| crystal | space group | functional | volume [A^3/atom] |
|---|---|---|---|
| hexagonal strontium indium nitride Sr3InN3 | P6_3/m | DFT-PBEsol | 20.0 |